First-principles data

Compound	Symmetry	Method	Remark	Result	measured
ordered HfSe0.5S1.5	P-3m1, no. 164	r2SCAN+rVV10	-	hydrostatic bulk modulus 28.4 GPa	-
Cu4LaRh	Cmmm, no. 65	r²SCAN	-	Cu 3d electron count per atom (filled states) 9.7; Cu 3d-band center vs. E_F (occupied states) -3.17 eV	-
La4PdPt	P4/mcc	r²SCAN	metallic, and in good metals electrons carry most of the heat	bulk/shear modulus ratio 4.40; speed of longitudinal sound waves 2.88 km/s; transverse wave speed c_T 1.20 km/s; average elastic wave velocity v_m 1.36 km/s; Debye temperature θ_D 131 K; minimum lattice thermal conductivity 0.31 W m-1 K-1	-
AlF5Mn	Cmcm, no. 63	r2SCAN+U	-	shear modulus G 41.4 GPa; Young's modulus 109 GPa; Poisson's ratio 0.31; density ρ 3.47 g/cm³; hydrostatic bulk modulus 93.4 GPa; A_U 1.2	AlF5Mn (Ama2): density = 3.52 g/cm³ (pycnometry)
Ir2MnRh5	I4/mmm, no. 139	r2SCAN+SOC	-	magnetocrystalline anisotropy constant 0.87 MJ/m³; E_MCA 0.60 meV per magnetic atom; magnetic anisotropy field H_K 6.7 T; magnetic hardness parameter √(K/(μ₀M_s²)) 3.21; theoretical maximum energy product 21 kJ/m³; spin contribution to the magnetization 0.33 T	-
F4MgNi	Cmmm, no. 65	r2SCAN+U	-	E_f -3.08 eV per atom	-
Li2BaGeSe2S2	C2	r²SCAN	-	nearest-neighbour Ge–S distance 2.22 Å; nearest-neighbour Ge–Se distance 2.36 Å; nearest-neighbour Li–S distance 2.50 Å; nearest-neighbour Ba–S distance 3.23 Å	-
CsSbS2	P21/c	r2SCAN+rVV10	-	avg. Bader charge (Cs) 0.82 e; avg. Bader charge (Sb) 1.16 e; avg. Bader charge (S) -0.99 e	-
C26H18Br2N2Ni	P-1, no. 2	HSE	-	theoretical lowest direct bandgap 3.53 eV; theoretical band-gap energy (incl. SOC) 3.49 eV	-
As4Ni2Pd2TiZr2	Pm, no. 6	r²SCAN	-	shear modulus G 65.2 GPa; Young's modulus 169 GPa; Poisson's ratio 0.30; density ρ 7.82 g/cm³; hydrostatic bulk modulus 140 GPa; A_U 0.11	-
KN3O4	P21/c, no. 14	r2SCAN shifted to the HSE06 gap	-	refractive index along the b axis at 589 nm 1.54; n(589 nm) nearly ⊥ ab 1.75; 589 nm refractive index along an indicatrix axis inclined at 8° to a 1.92	-
In2LiPaS6	R3, no. 146	r2SCAN shifted to the HSE06 gap	-	n_⊥c (λ = 589 nm) 2.96; RI at 589 nm (along c) 2.91	-